First-principles data

hydroxylated (101) face of α-cristobalite SiO₂ with 4.9 OH nm⁻² present as single silanols, band of the Si-O stretch of O bonded to Hf and Si (mixed with the Hf-O stretch of O bonded to Hf and Si; one mode per cell) at the reacting site before the step O-HfCl3* + O → O-HfOCl2* + Cl (earlier: HfCl4 binds at O-H and loses Cl as HCl), cell area 1.6 nm² / r²SCAN+rVV10 (remark: not checked against measurements) / surface-normal component of the infrared intensity per cell 360 km/mol